Simulation summary

When Pd2Pt2Co [I4/mmm] (under 15 GPa) is calculated with PBEsol, the volume is 13.2 Å³ per atom.

When XA-type CoFe2Si (under biaxial strain of +2% in the (001) plane) is calculated with LDA, the density of states within about 0.2 eV of the Fermi level is 0.504 states/eV per atom, the mean Fermi velocity is 3.461 10⁵ m/s, the spin polarisation near the Fermi level is 6.58 %, the largest spin moment on one atom is 2.492 μB, the magnetocrystalline anisotropy (positive for an easy axis) is -0.011 meV/atom and the magnetocrystalline anisotropy per volume (positive for an easy axis) is -0.177 MJ/m³.

When cubic SnK2Cl6 [Fm-3m] is calculated with r2SCAN, the Poisson's ratio (Hill average) is 0.279, the longitudinal speed of sound in a polycrystal is 3.225 km/s, the transverse speed of sound in a polycrystal is 1.787 km/s and the elastic Debye temperature is 195.8 K.

When Al4Pd5Hf [P4/mmm] is calculated with PET-OMat-S (machine-learned potential) (remark: without LO-TO splitting), the top optical phonon is 298 cm⁻¹.

When UCo2Ge2 [I4/mmm] (+1.6% biaxial strain in the (001) plane) is calculated with HSE06 (remark: doubtful), the energy relative to the unstrained cell is 3.757 meV/atom and the mean in-plane stress, positive in tension is 2.530 GPa.

We ran PET-MAD-S 1.6 (machine-learned potential) on Ti4HfN5 [I4/mmm] (under uniaxial strain of +0.75% in the [110] direction) and found that its volume is 10.1 Å³ per atom.

When PtCaSi3 [Cmmm] is calculated with r2SCAN, the density of states within about 0.2 eV of the Fermi level is 0.310 states/eV per atom.

When PbLaAgS2Se [Cmcm] is calculated with MACE-MPA-0 (machine-learned potential), the volume is 26.8 Å³ per atom.